[PBEsol] Cu incorporated on an interfacial Sc lattice site in a commensurate Al3Sc(111)/Ru(0001) heterostructure, one solute atom per 0.87 nm², matched at 3:13 surface cells, rotated by 16.1°, Ru strained by 2.7% and 2.7% (remark: the same calculation in r2SCAN missed its lab check; an idealized interface, with no sites tried inside the Ru; the conductor would break within itself first): change in Griffith work of interfacial separation per solute atom (Rice-Wang, negative if embrittling), solute on the Al3Sc fracture surface = 0.90 eV
[r²SCAN ΔSCF on r²SCAN+rVV10 geometries] (0001)-oriented α-Al2O3 with its surface hydroxylated to 15.3 bridging OH per nm², surface Al atom (bonded to 5 O; 1.4 Å below the adsorbate-free surface's top heavy atom; one of 2 alike) beside reacted TaBr5 (turned into Br5HOTa (with OH from the slab, with no bond to the surface)), coverage 0.73 per nm² (remark: its lab check passed, but had no case like this; other products may be lower): EB(Al 2p3/2) − EB(substrate Al 2p3/2) = 0.42 eV, ΔBE_initial(Al 2p3/2) vs. substrate peak = 0.30 eV, final-state component of the Al 2p3/2 CLS (referenced to the substrate line) = 0.12 eV
[HSE06 on r²SCAN geometries] amorphous InGaO_x (In/Ga = 1/5), Ga atom (bonded to 4 O; to 5 O without the defect; 2.85 Å from the defect) at interstitial H (charge +1; as a hydroxyl; nearest metals Ga at 2.3 Å, Ga at 2.5 Å, In at 2.8 Å, Ga at 2.8 Å and In at 3.3 Å) (remark: such values missed their lab check; a learned potential made the glass; includes a lasting rearrangement of the glass): quadrupole interaction constant C_Q of the ⁷¹Ga nucleus = 28.3 MHz
[HISS] wurtzite GaN (space group #186), pair made of Fe substituting for Ga and the N vacancy (Fe_Ga–V_N), net spin 4 μB at charge +2 and 5 μB at charge +1 (remark: from an extrapolated curve; such barriers missed their lab check, and real ones can be far lower): classical barrier for hole capture at charge state +1 (configuration-coordinate diagram) = 0.01 eV